First-principles data

* Si0.71875Ge0.28125/Si0.96875Ge0.03125 on Si0.8125Ge0.1875(110): HSE06 + spin-orbit coupling electron barrier from the first layer into the second -0.114 eV, hole barrier from the first layer into the second 0.201 eV, calculated first layer's gap 0.986 eV, calculated second layer's gap 1.07 eV
* junction between Ge0.5Si0.5 and Ge0.25Si0.75 (substrate: Si0.25Ge0.75(001)): HSE06 + spin-orbit coupling electron barrier from the first layer into the second -0.240 eV, hole barrier from the first layer into the second 0.118 eV, calculated first layer's gap 0.826 eV, calculated second layer's gap 0.704 eV